When FeAgSnSb [Pmn21] is calculated with LDA, the net magnetic moment μ is 0.5 μB per atom.
We ran LDA on CoCuC2 [Amm2] and found that its net magnetic moment μ is 0.2 μB per atom.
As measured, Mn0.5Cr0.5O2 (alloy, orthorhombically distorted rutile, CaCl2 type, Pnnm) at ambient pressure has a saturation moment per atom of 0.107 μB. When CrMnO4 [Cmmm] (at 15 GPa) is calculated with PBEsol, the net magnetic moment μ is 0.1 μB per atom.
We ran PBEsol on Co4VZrSi4 [C2/m] (on the lattice of Co4HfZrSi4) and found that its net magnetic moment μ is 0.1 μB per atom.
We ran RPBE on CoCO3 [R-3c] and found that its net magnetic moment μ is 0.6 μB per atom.
As measured, Co (Fm-3m) has a saturation moment per atom of 1.7 μB (fcc, bulk phase value). We ran WC on Co [Fm-3m] and found that its net magnetic moment μ is 1.7 μB per atom.
We ran SCAN on Fe4Co3Ni [P4/mmm] and found that its net magnetic moment μ is 2.3 μB per atom.
When La3TiAl2O9 [P4/mmm] is calculated with SCAN, the net magnetic moment μ is 0.1 μB per atom.
When PrMnCo [Ima2] (-1.2% biaxial strain in the (001) plane) is calculated with PBE (remark: doubtful), the net magnetic moment μ is 0.0 μB per atom.
We ran PBE on LaTiY2O6 [P3m1] and found that its net magnetic moment μ is 0.1 μB per atom.
We ran LDA on VNCl [Cmmm] (at 2 GPa) and found that its net magnetic moment μ is 0.1 μB per atom.
We ran LDA on Cs2AgCrCl6 [P-3m1] (+2% axial strain along [11-20] at fixed cross-section) and found that its net magnetic moment μ is 0.3 μB per atom.